Simulation summary

complex of one nitrogen vacancy and 2 fluorine atoms near the interface of Si₃N₄ on the polar surfaces of Al₀.₂₅Ga₀.₇₅N, 1.4 Å from interface 1 on the Al₀.₂₅Ga₀.₇₅N side, metal-face Al₀.₂₅Ga₀.₇₅N(0001) in contact with Si₃N₄ by HISS (remark: one site in one model; shallow levels aren't counted) => stable charge with the Fermi level at the VBM of Al0.25Ga0.75N 1 e, stable charge with the Fermi level at the CBM of Al0.25Ga0.75N -1 e